First-principles data

At the r2SCAN ΔSCF level, an O atom (neighbours Ga at 1.87 Å (which has 4 O), Ga at 2.04 Å (5 O), Zn at 2.24 Å (5 O), In at 2.25 Å (6 O), Zn at 2.48 Å (3 O); 3.72 Å from the defect) at an O vacancy (charge 0; the missing O was bonded to 1 In and 2 Zn; nearest metals Zn at 1.4 Å, In at 1.7 Å, Zn at 1.8 Å, In at 3.2 Å and Zn at 3.5 Å) in melt-quenched amorphous InGaZnO$_{4}$ (quench rate 270 K/ps) (remark: not checked against measurements; a learned potential made the glass; the structure isn't a minimum in HSE06) shows an O 1s XPS binding energy shift vs. the mean over O atoms in the defect-free film of 0.38 eV. According to PBEsol ΔSCF on r2SCAN geometries, the Si self-interstitial in alpha-quartz silica (No. 154) (charge +4, atom: O with 3 Si at 1.73 to 1.80 Å, 1.8 Å from the defect) (remark: such values missed their lab check; an unsure alignment) has an O 1s core-level binding energy shift from the defect-free crystal of 5.27 eV. According to HSE06 ΔSCF, an O atom (bonded to 2 Si at 1.61 to 1.62 Å with an angle of 136°; 2.1 Å from the defect's centre; 0.3 Å into the Si from the interface) at a regular Si-Si bond with added Cl (charge +1; 1.5 Å into the Si from the interface) in a stack of model 2 of the SiO$_{2}$/Si(001) interface (remark: atoms' shifts narrowly missed their lab check; one small model of the interface; the named bond stays whole, and another breaks) has a ΔBE (O 1s, same atom, with defect minus without) of 0.65 eV. According to PBEsol ΔSCF on r2SCAN geometries, an O atom (bonded to 1 Ti at 1.70 Å and 1 Al at 1.84 Å with an angle of 172°; 1.9 Å into the amorphous Al2O3 from the electrode's outer plane) in a stack of TiN(001)/a-Al$_{2}$O$_{3}$/TiN(001) MIM structure with 5.2 added oxygen atoms per nm² (remark: atoms' shifts narrowly missed their lab check; one small model of the interface; the stack has a lower, rebuilt form; the shift's zero is unsure by a few tenths of an eV) has a ΔE$_{B}$(O 1s) relative to the a-Al$_{2}$O$_{3}$ average taken 3–5.5 Å from the metal electrode of -1.32 eV, an initial-state shift of the oxygen 1s binding energy from its average in the amorphous Al$_{2}$O$_{3}$ at distances of 3 to 5.5 Å from the metal of 0.13 eV and a final-state screening component of the O 1s XPS shift relative to the mean line 3–5.5 Å into the amorphous Al$_{2}$O$_{3}$ from the metal of -1.45 eV.